Calculated properties

r2SCAN+rVV10 gives Sc5Ti6B10C6 (P3m1) a bulk modulus B0 of 224 GPa.
DFT (r2SCAN) gives Ti2WIn (P4/mmm, No. 123) a bulk modulus B0 of 145 GPa.
DFT (PBEsol) gives Ta2Fe (I4/mcm, No. 140) a bulk modulus B0 of 237 GPa.
DFT (r2SCAN) gives CoNi (Pbcm, No. 57) a bulk modulus B0 of 224 GPa.
DFT (r2SCAN) predicts that D023 HfAl3 (I4/mmm) has a bulk modulus B0 of 114 GPa.
DFT (r2SCAN) predicts that CdZn4Si2O8(O2) (C2221, No. 20) has a bulk modulus B0 of 106 GPa.
DFT (r2SCAN) predicts that HfTa5C4 (C2/m, No. 12) has a bulk modulus B0 of 263 GPa.
r2SCAN+U gives La3CuO6 (P2/m) a bulk modulus B0 of 128 GPa.